Calculated properties

Within PBE, Hf2TaTiO8 in P-4m2 is found to have a ΔEf of -3.08 eV atom⁻¹.